DFT results

Compound, Space group, Case, Theory, Result
ReBa3H7, P63/mmc, in the unit cell of Ca3ReH7, WC, density of states within about 0.4 eV of the Fermi level 0.235 states/eV per atom
TiHf2VO8, Pmmm, -, LDA, density of states within about 0.4 eV of the Fermi level 0.246 states/eV per atom; spin polarisation near the Fermi level 91.34 %; largest spin moment on one atom 0.977 μB
Mo2TiHfSi8, Pm, -, optB88-vdW, density of states within about 0.4 eV of the Fermi level 0.403 states/eV per atom
W2NbTa, Pm, -, SCAN, density of states within about 0.4 eV of the Fermi level 0.643 states/eV per atom